PBEsol on HSE06 geometries run on monoclinic HfO2 (space group P2_1/c, no. 14), Zr atom occupying a Hf lattice site, charge state -1, total spin 1/2, approximate point group C1 finished: net spin on all the Hf atoms = 0.34 electrons, net spin on all the O atoms = 0.34 electrons, net spin on all the Zr atoms = 0.32 electrons